Calculated properties

| formula | space group | case | theory | remark | result |
|---|---|---|---|---|---|
| single Ti adatom on Ti(0001) at +3% biaxial strain | - | - | PBEsol | - | distance to the nearest Ti atom (at its lowest site) 2.23 Å; height above the clean surface's outermost atom (at its lowest site) 1.78 Å; magnitude of its Hirshfeld spin moment (at its lowest site) 1.22 μB |
| hydrogen-terminated germanium (111) with one hydrogen atom on each outermost germanium atom | - | Hf atom (in C6H18HfN3; bonded to 3 N, and to Ge of the surface) of the adsorbed product of the step Ge-H* + Hf(NMe2)4 → Ge-Hf(NMe2)3* + HNMe2, 0.80 nm⁻² coverage | HSE06 ΔSCF on r2SCAN+rVV10 geometries | its lab check passed, but had no case like this; its calibration, in a metal, may not carry over; the product may have lower forms; less sure, as electrons probably drifted into a level that the hole pulls down; less sure for a transition metal in a compound | core-level Hf 4f7/2 binding energy (from the vacuum level of the adsorbate-free surface, calibrated to one measured line) 20.14 eV |
| amorphous InGaZnO4 | - | O atom (neighbours Ga at 1.82 Å (which has 4 O), Zn at 1.97 Å (4 O), In at 2.12 Å (5 O); 4.28 Å from the defect) at an O vacancy holding one H (charge 0; as H on metal; the missing O was bonded to 1 In, 2 Ga and 1 Zn; nearest metals Ga at 1.8 Å, Zn at 2.1 Å, In at 2.3 Å, Ga at 2.4 Å and In at 3.3 Å) | LAK on r2SCAN geometries | a learned potential made the glass; it may ionize in a larger cell; this form is never the stable one in HSE06 | net s spin on the atom (in its PAW sphere) 0.006 electrons; net p spin on the atom (in its PAW sphere) 0.049 electrons |
| amorphous BN (sp²-bonded) containing one interstitial Sb atom | - | charge: 0, configurational average over supercells | DD-PBE0 on r2SCAN geometries | not checked against measurements; the glass is a bond-switching model; the guest binds to a flaw of the glass in some cells; a lower path may be missing; the glass settles at the lowest site, which raises the barrier; may be too low, as a lower state was found | barrier to migrate 10 Å from its lowest site 4.21 eV |
| perovskite phase of KTaO3 | - | film with -2% biaxial strain in the (111) plane, R-3m symmetry, pseudocubic frame with a ≤ b ≤ c, single-domain state at constant strain and 0 K | LDA | the same calculation in r2SCAN+rVV10 missed its lab check; the soft mode is very sensitive to the pseudopotentials | mean static permittivity 109; static permittivity normal to the film 133; static permittivity along a 109; static permittivity along b 109; static permittivity along c 109 |
| B absorbed interstitially just under the (110) surface of Cu | - | most stable subsurface site at depths of 2.15 to 4.3 Å, 1.8 B per nm² | rev-vdW-DF2 | - | height of B above the clean surface's top atoms -3.67 Å; distance from B to the nearest Cu 1.95 Å; Bader charge of B -0.13 e |
| Ni2Si | Pnma | He trapped at a vacancy of Ni, the lowest of the inequivalent Ni sites, He next to 5 Si and 8 Ni, including the vacancy's formation, He taken from He gas, removed Ni referred to the pure element | PBEsol on rescaled r2SCAN geometries | not checked against measurements | solution energy (without zero-point energy) 3.06 eV; solution energy (with zero-point energy from r2SCAN) 3.17 eV |
| MeOH adsorbed on GaAs(100)-(2×2), ending in As-S pairs | - | coverage 0.78 × 10¹⁴ cm⁻², molecular state | RPBE-D3//r2SCAN+rVV10 | not checked against measurements | adsorption energy (negative if bound) -0.46 eV |
| P on Si's site with added H near the interface of nitrided SiO2 on the polar faces of 4H-SiC | - | d = 3.3 Å into 4H-SiC, interface 1, 4H-SiC (0001) (Si face)/nitrided SiO2 | HSE06 | one site in one model; not checked against measurements | binding energy (positive if bound) relative to a free H atom (charge +1 before and after) 0.67 eV |
| beta-Ga2O3 | C2/m | Fe on Ga's site next to Zn on Ga's site, charge +1, spin 3/2, on the Ga site with 4 O at a mean 1.84 Å and the Ga site with 6 O at a mean 2.00 Å, about C1 symmetry, nucleus: O with 1 Fe at 1.86 Å and 2 Ga at 1.89 Å, 1.86 Å from the atom with the most spin | PBEsol on HSE06 geometries | the ground state is unsure | isotropic ¹⁷O hyperfine coupling a -4.93 MHz; axial ¹⁷O hyperfine coupling b (A∥ = a + 2b) -5.45 MHz; quadrupole coupling eQVzz/h of ¹⁷O 6.18 MHz; net spin on the atom (in its Voronoi cell) 0.092 electrons |
| hafnium zirconate (HfZrO4) | Pc | nearest-neighbor Sc(Hf)–H(i) pair, overall spin moment 1 μB when the defect charge is +1, 0 μB when it is 0, metastable arrangement when it is +1 | HISS | such values missed their lab check | emission width at 0 K (electron capture at charge +1) 0.59 eV |
| reaction IrCl(CO)3(g) + Zn(C2H5)2(g) → Ir(s) + Zn(C2H5)Cl(g) + 1/2 C2H4(g) + 1/2 C2H6(g) + 3 CO(g) | - | - | ωB97M(2) with measured sublimation enthalpies | the same calculation in ωB97M-V missed its lab check | reaction enthalpy at 298 K 0.83 eV |
| near-interface V_O–H defect in the o-Hf0.5Zr0.5O2(100)/a-SiO2 stack | - | d = 3.0 Å from interface 1, in the o-Hf0.5Zr0.5O2 region | r2SCAN | one site in one model; includes a wider rearrangement of the stack; not checked against measurements | binding energy (positive if bound) relative to interstitial H 6.2 Å into the orthorhombic Hf0.5Zr0.5O2 (Fermi level at the CBM of orthorhombic Hf0.5Zr0.5O2) 0.14 eV |
| a-Al3V | - | melt-quenched, ferromagnetic initial moments | PBEsol | a learned potential made the glass | typical distance from V to the nearest V 2.52 Å; typical distance from V to the nearest Al 2.55 Å; typical distance from Al to the nearest Al 2.62 Å |
| gas-phase ligand exchange Ru(acac)2(CO)2 + SiH2I2 → Ru(acac)I(CO)2 + SiH2IOC(CH3)(CHC(CH3)(O)) | - | acac: acetylacetonate | r2SCAN-D4//ωB97X-D3(BJ) | not checked against measurements | reaction enthalpy at 298 K 42.0 kJ/mol |
| NO adsorbed on the MeCp-precovered Rh(111) surface (1.9 MeCp/nm²) | - | 1.57 nm² of surface per periodic cell | rev-vdW-DF2 | this method missed its lab check on clean surfaces | adsorption energy (negative if bound) -2.78 eV |
| β-Si3N4(0001) surface with 6.0 NH2/nm² and 6.0 NH/nm² | - | reaction CoCp(CO)2 → Co(C5H5)(CO)* + CO (neutral ligand's displacement), cell cross-section 1.50 nm² parallel to the surface | HSE06-D3(BJ)//r2SCAN+rVV10 | not checked against measurements; a spin crossing wasn't calculated; its electronic state is in doubt | activation barrier (from the adsorbed state) 1.27 eV; transition-state energy (relative to the separated reactants) 0.69 eV; reverse barrier (from the adsorbed products) 0.28 eV |
| oxygen vacancy in amorphous Ga–Zn–O (Ga:Zn = 1:2) | - | - | DD-PBE0 | a learned potential made the glass; not checked against measurements | standard deviation over sites of the transition level (+2/0) 0.29 eV |
| scandium mononitride (ScN) | Fm-3m | under (001)[110] shear, all other stress components relaxed | RPBE | past the first instability in r2SCAN | true shear stress (at 21% shear strain) 25.6 GPa; true shear stress (at 24.5% shear strain) 26.1 GPa; true shear stress (at 28% shear strain) 25.2 GPa |
| OH-terminated amorphous SiO2 (4.1 OH nm⁻²) | - | gain peak (mostly the O-C stretch of CH3 bonded to O) in the infrared difference spectrum (after less before, reacting groups only, field normal to the surface, 20 cm-1 line width) of the step O-H* + SiMe3(OMe) → O-SiMe2(OMe)* + CH4, cell covering 1.5 square nanometres | r2SCAN+rVV10 | not checked against measurements; one small patch, and a learned potential made the glass; the product may have lower forms | infrared intensity gained (per cell, as that of one line of the same height) 8.2 km/mol |
| galena (lead sulphide) | - | Pt(i), μi = μi(pure element) for every species | HSE06 | a lower state may be missing; a hybrid suits this metal reservoir poorly; not checked against measurements | formation energy with Fermi level in mid gap 0.96 eV; most stable charge with Fermi level in mid gap 0.00 e; formation energy with Fermi level at valence band top (charge 0) 0.96 eV |
| m-hafnium dioxide | - | nearest-neighbor Lu(Hf)–Ti(Hf) pair, charge +2, spin 3/2, about C1 symmetry, nucleus: O with 1 Ti at 2.12 Å and 2 Hf at 2.24 to 2.29 Å, with the most spin | HSE06 | - | principal ¹⁷O hyperfine value (smallest in size) 25.1 MHz; principal ¹⁷O hyperfine value (middle in size) 25.6 MHz; principal ¹⁷O hyperfine value (largest in size) -99.1 MHz; core-polarization part of the isotropic ¹⁷O hyperfine coupling 35.7 MHz |
| SiH2Cl adsorbate on a tetragonal WSi2(112) slab with Si termination and a pre-existing W adlayer of 18.5 atoms nm⁻² | - | 1.24 nm² of surface per periodic cell | optB88-vdW//rev-vdW-DF2 | the same calculation in rev-vdW-DF2 missed its lab check on clean surfaces; an adsorbed state may be short-lived; the layer is metastable | formation energy (against SiH4(g), HCl(g) and H2(g)) -3.76 eV; change in adsorption energy from the clean surface (positive if weaker) -2.00 eV |
| Al3 As4 In1 | P-43m | N(i), atomically ordered alloy | r2SCAN | this charge state isn't settled | Bader charge of the N atom (defect charge +1) -1.72 e |